{"compound": "anatase (titanium dioxide)", "system": "H_i center, charge +1, atom: Ti with 6 O at 1.90 to 2.18 Å, 2.6 Å from the defect", "method": "HSE06 ΔSCF on r²SCAN geometries", "remark": "such values missed their lab check, which had only other elements", "Ti 2p core-level shift (CLS) referenced to the ideal bulk crystal [eV]": 0.16}
{"compound": "gaseous ZnEt2(AsH3)", "system": "name: (arsine)diethylzinc", "method": "binary-encounter-Bethe (BEB) theory on Hartree-Fock orbitals with an ωB97M-V threshold", "remark": "not checked against measurements", "maximum total electron ionization cross section σ_max [Å²]": 19.5, "E(σ_max) for electron-impact ionization [eV]": 70}
{"compound": "reaction dmap* → CH3N(CH3)CH2CH(CH2)O* + H* on Al-terminated θ-CuAl2(001)", "system": "dmap: 1-dimethylamino-2-propoxide", "method": "harmonic transition-state theory on RPBE//rev-vdW-DF2", "remark": "the surface itself rearranges", "base-10 logarithm of the per-site reverse rate constant in s⁻¹ at 300 °C and unit coverages": 1.6}
{"compound": "gas-phase dissociative electron attachment e⁻ + Ru(Me-amd) → Ru + Me-amd⁻", "system": "Me-amd: N,N'-dimethylacetamidinato", "method": "CCSD(T)//ωB97X-D3(BJ)", "remark": "not checked against measurements; a ground state's spin is unsure; an atom's spin-orbit lowering may be too small", "thermodynamic energy threshold E_thr at 0 K [eV]": 1.15}
{"compound": "Si dangling bond (backed by two Si and one O) near the interface of SiO2 on Si(001) (model 3)", "system": "0.7 Å into the Si from interface 2, total charge 0, reaction: Si• + H2 → Si-H + H", "method": "HISS", "remark": "one path at one site in one model; the released atom ends up bonded, not free; the same calculation in HSE06 missed its lab check", "activation barrier in the forward direction [eV]": 0.62, "reverse activation energy [eV]": 0.63, "total-energy change from initial to final state [eV]": -0.01}
{"compound": "ferroelectric lithium niobate", "system": "N_O center", "method": "r²SCAN with HSE06 band edges", "remark": "an unsure finite-size correction; the host's gap is unsure; this method missed its lab check", "(+5/+4) level relative to the valence band maximum [eV]": 1.62, "(+5/+4) level's depth below the conduction band minimum [eV]": 3.41}
{"compound": "reaction Ni(Me-amd)* → Ni* + Me-amd* on Ni(111)", "system": "Me-amd: N,N'-dimethylacetamidinate", "method": "harmonic transition-state theory on r²SCAN+rVV10//rev-vdW-DF2", "remark": "the same calculation in rev-vdW-DF2 missed its lab check on barriers", "lg(k_fwd/s⁻¹) at 200 °C": 7.7, "lg(k_fwd/s⁻¹) at 300 °C": 8.6, "lg(k_fwd/s⁻¹) at 400 °C": 9.3, "base-10 logarithm of the per-site reverse rate constant in s⁻¹ at 300 °C and unit coverages": 9.7}
{"compound": "clean W(110) surface", "system": "reaction HfCl4 → HfCl3* + Cl* at a full inhibitor layer of methanethiol (bound by MeSH → CH3S* + ½ H2; 8.1 per nm²), 1.48 nm² cell, gas at 10 Pa", "method": "transition-state theory on r²SCAN+rVV10", "remark": "not checked against measurements; a product has no bond to the surface, and might desorb; other bonds change too; the inhibitors move aside, over an unknown barrier; the product can fall back, so it assumes a further step that takes 1 s; with estimated vibrations", "log10 of the net rate per site in s⁻¹ at 150 °C, ignoring competing reactions": -3.8, "log10 of the net rate per site in s⁻¹ at 250 °C, ignoring competing reactions": -5.8, "log10 of the net rate per site in s⁻¹ at 350 °C, ignoring competing reactions": -7.1}
{"compound": "ferroelectric orthorhombic hafnium oxide", "system": "V_O-V_O associate, charge -1, spin 1/2, on the O site with 4 Hf at a mean 2.18 Å and the O site with 4 Hf at a mean 2.18 Å, about C1 symmetry, nucleus: Hf with 7 O at 2.03 to 2.26 Å, 3.48 Å from the atom with the most spin", "method": "DD-PBE0 on HSE06 geometries", "remark": "this charge is never the stable one; the electron may be partly the host's own", "local spin population from Voronoi analysis [electrons]": 0.011}
{"compound": "the third transition state in the aqueous cleavage of the Sn-O bond of Sn(OH)3-OIn(OH)2(H2O) (a cluster model of an oxide of In, Ga, Zn or Sn, such as IGZO or ITO) by H2O2 (keeping its O-O bond)", "system": "3 further explicit waters, etchant at 1 mol/L, a path on which the metal first binds the new group; at this point: Sn-O breaks", "method": "B3LYP-D4/C-PCM", "r(Sn–O_leaving) [Å]": 3.173, "absolute value of the imaginary frequency [cm^-1]": 84}
{"compound": "bixbyite lanthanum oxide", "system": "Li_i center", "method": "DFT-HSE06", "shortest Li–O separation, defect charge 0 [Å]": 1.88}
{"compound": "amorphous In-Ga-Zn oxide (In:Ga:Zn = 1:1:4)", "system": "hydroxyl's O at interstitial H (charge +1)", "method": "r²SCAN with a full core hole", "remark": "such values missed their lab check; a learned potential made the glass; some sites include a lasting rearrangement of the glass", "1σ scatter of the O K-edge XAS center-of-gravity shift over 15 sites [eV]": 0.26, "O K-edge absorption centroid shift relative to the same atom without the defect, averaged over the 3 sites coordinated by 1 Ga and 2 Zn [eV]": 0.99, "O K-edge absorption centroid shift relative to the same atom without the defect, averaged over the 4 sites coordinated by 1 In and 2 Zn [eV]": 1.09, "shift of the centroid of the O K-edge absorption (relative to the same atom without the defect, mean over the 3 sites where it's bonded to 3 Zn) [eV]": 0.75}
{"compound": "gaseous HfEt(NMe2)", "system": "name: (dimethylamido)(ethyl)hafnium", "method": "B2GP-PLYP-D3(BJ)//ωB97X-D3(BJ)", "remark": "not checked against measurements; the spin-orbit correction may lower a closed shell slightly too much; more diffuse functions might bind the anion more", "electron affinity (adiabatic) [eV]": 0.12}
{"compound": "β-Si3N4", "space_group": "P63/m", "system": "Al on Si's site next to Si on N's site, charge +2, C1 symmetry, local vibrational mode: the 3rd highest of 3, mostly of atoms other than the defect's Al, in a phonon gap", "method": "DFT-r2SCAN", "remark": "may lie within the host's longitudinal optical band", "modal KE fraction (N neighbour, 2.06 Å from defect Al)": 0.35, "fractional contribution to the mode kinetic energy from a N atom in the neighbourhood of the defect": 0.29, "modal KE fraction (N neighbour, 1.89 Å from defect Al)": 0.04}
{"compound": "amorphous In-Ga-Zn oxide (In:Ga:Zn = 1:2:1)", "system": "O atom (neighbours Zn at 2.03 Å (which has 4 O), In at 2.14 Å (5 O), In at 2.15 Å (6 O), In at 2.26 Å (4 O); 3.28 Å from the defect) at an O vacancy holding one H (charge 0; as H on metal; the missing O was bonded to 2 In, 1 Ga and 1 Zn; nearest metals In at 1.7 Å, Zn at 1.9 Å, Ga at 2.5 Å, In at 2.7 Å and Zn at 3.9 Å)", "method": "HSE06 on r²SCAN geometries", "remark": "not checked against measurements; a learned potential made the glass; this form is never the stable one in HSE06", "isotropic component of the ¹⁷O hyperfine tensor [MHz]": -58.8, "¹⁷O hyperfine principal value (smallest in magnitude) [MHz]": -48.5, "intermediate-magnitude ¹⁷O A-tensor principal component [MHz]": -48.6, "largest-magnitude principal value of the ¹⁷O hyperfine tensor [MHz]": -79.1}
{"compound": "amorphous In-Ga-Zn oxide (In:Ga:Zn = 4:1:1)", "system": "O atom (bonded to 3 In and 1 Zn at 1.98 to 2.48 Å), defect-free, quenched sample 1", "method": "DFT-r2SCAN", "remark": "such values missed their lab check; a learned potential made the glass", "¹⁷O NMR quadrupolar coupling parameter C_Q [MHz]": 3.10, "electric field gradient asymmetry parameter": 0.57}